First-principles data

Calculations on polar orthorhombic Hf₀.₅Zr₀.₅O₂ (space group 29) with cation-site Tb at 12.5% and compensating O vacancies on 3.12% of the O sublattice (zero stress, one Hf₁₄Zr₁₄Tb₄O₆₂ special quasirandom structure (SQS)) with r2SCAN+rVV10 yield a mean polar displacement of the anions from their fluorite sites of 0.237 angstrom.

With r2SCAN+rVV10, we obtain for polar orthorhombic ZrO₂ (space group 29) with cation-site Be at 3.12% and compensating O vacancies on 1.56% of the O sublattice ((111)-oriented film at 0% biaxial strain, single Zr₃₁BeO₆₃ special quasirandom structure) a mean polar displacement of the anions from their fluorite sites of 0.265 angstrom.